Computed values

a Si dangling bond (backed by two Si and one O) near the interface of HfO2 on Si(001), 0.4 Å into the Si from interface 1, the upper (001) face of Si against HfO2, total charge 0, reaction: Si-H + H2O → Si-OH + H2 by r2SCAN+rVV10 + transition-state theory with a kT/h prefactor (remark: one path at one site in one model; more than one step, with one saddle converged; not checked against measurements) => log10 of the zero-point-corrected reverse rate per second (at 125 °C) -13.3, log10 of the zero-point-corrected reverse rate per second (at 400 °C) -2.3
InAs:Cl (F-43m, N_Cl = 5.6×10²⁰ cm⁻³, 3.12% of As sites), periodic array of neutral dopants, at the undoped r2SCAN+rVV10 lattice, site symmetry mm2, no spin-orbit coupling by HSE06 on r2SCAN geometries (remark: not checked against measurements; the host is distorted throughout the cell) => calculated gap between the doped cell's filled and empty bands (at the sampled k-points) 0.643 eV
V_O near an interface of Hf0.5Zr0.5O2/SiO2/Si(001), 0.2 Å into the Si from interface 4, the lower (001) face of Si against SiO2, at a site bonded to 2 Si by TASK (remark: one site in one model; shallow levels aren't counted) => stable charge across the gap of Si 0.00 e
non-crystalline HfSiO4, reaction Si-O + HCl → Si-Cl + H-O of one molecule with one Si-O bond, attack at Si with 4 O nearest neighbors, breaking a typical 1.65 Å bond to O, which has 1 Si and 2 Hf neighbors and bond angles of 125° and 137° with that bond by r2SCAN+rVV10 (remark: barely checked against measurements; a learned potential made the glass; probably about 0.2 eV too low, to judge by coupled cluster on molecules; the search is unsure in glasses with a metal; the highest of 2 saddles; leaves out any barrier to the bond's final parting) => transition-state energy (relative to the free gas and the empty glass) 2.68 eV, activation barrier (from the molecule's lowest state beside the bond) 1.70 eV